Calculations on aqueous [Pt(NH3)(OH)(H2O)2]⁺ (square planar, singlet) with ωB97M-V/SMD//B3LYP-D4 with no outer waters yield a Wiberg bond order of the Pt–NH3 bond of 0.51, a Wiberg index W_Pt–OH of 0.56, a WBI_min(Pt–OH2) of 0.28 and a maximum Pt–OH₂ Wiberg bond index of 0.29.